r²SCAN predicts that the substitutional-interstitial Cl-O pair (Cl on the Rh site) in Rh [Fm-3m] (108-site supercell, 4.24 Å apart, sharing 1 host neighbour, O beside 4 Rh) (remark: not checked against measurements; the interaction reaches far, so further shells and periodic images may matter) has a binding energy Eb (positive values indicate an attractive interaction) of 0.127 eV.
TASK gives interstitial O near the interface of amorphous Al2O3 on bixbyite In2O3(001) (2.7 Å into the amorphous Al2O3 from interface 2, bonded to 1 Al + 1 In + 1 O at charge +2, bonded to 3 Al at charge -2) (remark: one site in one model; a metastable level in HSE06; the glass itself may hold the carrier; not converged with the cell's size; its depth differs with its charge; the same calculation in HSE06 missed its lab check) an ε(+2/+1) above EV of bixbyite In2O3 of 0.70 eV.
HSE gives a complex of aluminum-site beryllium and aluminum-site titanium (Be_Al–Ti_Al) in wurtzite AlN [P63mc] (charge +1, spin 1/2, about Cs symmetry, nucleus: N with 4 Al at 1.89 Å, 2.89 Å from the atom with the most spin) a smallest-magnitude principal value of the ¹⁴N hyperfine tensor of 1.00 MHz, a ¹⁴N A-tensor eigenvalue of intermediate magnitude of 1.04 MHz, a largest-magnitude principal component of the nitrogen-14 hyperfine interaction of 8.62 MHz and a core-polarization contribution to the ¹⁴N isotropic hyperfine coupling constant of -2.37 MHz.
r2SCAN with HSE06 band edges predicts that magnesium-site nickel (Ni_Mg) in MgZn3Se4 [P-43m] (an ordered alloy, with the pure elements as reservoirs) (remark: not checked against measurements) has a formation energy with the Fermi level at midgap of 2.64 eV and a favoured charge state with the Fermi energy at the middle of the band gap of 0.00 e.
LAK ΔSCF on r2SCAN geometries gives an O atom (neighbours In at 2.04 Å (which has 6 O), In at 2.10 Å (5 O), In at 2.10 Å (6 O); 2.81 Å from the defect) at an O vacancy holding one H (charge +1; as H on metal; the missing O was bonded to 2 In, 1 Ga and 1 Zn; nearest metals Ga at 1.7 Å, In at 2.2 Å, In at 2.3 Å, Zn at 2.7 Å and Ga at 3.2 Å) in amorphous In-Ga-Zn-O (In:Ga:Zn = 3:1:1) (remark: not checked against measurements; a learned potential made the glass; includes a lasting rearrangement of the glass; without the cell's charged background, about 0.2 eV higher per unit of positive charge) an O 1s XPS binding energy shift vs. the mean over O atoms in the defect-free film of -0.67 eV.
harmonic transition-state theory on RPBE//rev-vdW-DF2 gives the reaction Ru(C6H6)(chd)* → Ru(C6H6)* + chd* on Al-terminated RuAl(100) precovered with 6.2 CH3 per nm² (1.61 nm² cell, chd: 1,3-cyclohexadiene) (remark: the path may rise further; only an estimate, as no saddle converged; may be too fast, as any rise to the separated fragments isn't counted; further bonds break past the saddle; the reactant is unbound in this method, so this means little) a log10 k_fwd (s⁻¹) at 200 °C of -48.7, a log10 k_fwd (s⁻¹) at 300 °C of -38.1 and a log10 k_fwd (s⁻¹) at 400 °C of -30.7.
ωB97X-D3(BJ) predicts that the reactant complex of the gas-phase protolysis NiCp2 + PH3 → Ni(PH2)Cp + CpH (triplet) has an entropy difference ΔS vs. free reactants (298 K, 1 bar) of -91.9 J/(mol K), a Hirshfeld partial charge summed over the first reactant's atoms of -0.01 e and a Nα − Nβ on the first reactant fragment of 2.00.
DD-r2SCAN predicts that a complex of silicon-site gallium and sodium at an interstitial site (Ga_Si–Na_i) in alpha-quartz SiO2 [P3221] (in its lowest form at each charge) (remark: the supercell may bias an open shell's anisotropy; not checked against measurements) has a lowest of the three principal elastic dipole components, charge +1, Fermi level pinned to the VBM (positive = lattice dilation) of -1.4 eV, a second-largest principal value of the elastic dipole tensor Pij at q = +1 with the Fermi level at the valence band edge (positive sign for expansion) of 5.0 eV and a highest elastic dipole principal value for the defect with charge +1, Fermi level at the top of the valence band (expansion positive) of 10.3 eV.